HfZr₃Co₄Pt₄In₄ (#215), ferromagnetic alignment / mBEEF / magnetization M 0.5 Bohr magnetons per atom
Al₆NAs₅ (#146) / r2SCAN meta-GGA / shear sound speed (polycrystalline) 3.632 km s⁻¹ / Debye temperature derived from elastic moduli 442.1 K
TaSnSe₂ (#194) / DFT (PBEsol) / average DOS within approximately ±0.2 eV of the Fermi level 0.358 states/eV per atom / GH 26.52 GPa / Hill-averaged Young's modulus 70.63 GPa / stiffness matrix element C11 139.7 GPa / stiffness matrix element C12 37.60 GPa / stiffness matrix element C13 24.97 GPa
CaYSe2 (R-3m) / r2SCAN meta-GGA / Debye temperature derived from elastic moduli 336.2 K
V₂MoC₂ (#36) / DFT-LDA (remark: doubtful: it includes the strain energy of another functional's geometry) / formation energy -0.4 eV per atom
Mo₆AlSi (#123) / LAK / average DOS within approximately ±0.2 eV of the Fermi level 0.690 states/eV per atom
Mg₂Lu₂O₅ (#194) / DFT (PBEsol) / shear sound speed (polycrystalline) 2.857 km s⁻¹ / Debye temperature derived from elastic moduli 400.4 K
tin monoxide (SnO) (#64), at 4 GPa / GLLB-SC / calculated minimum direct energy gap 2.443 eV; vs experiment: SnO (P4/nmm) at ambient pressure: smallest direct gap = 2.27 eV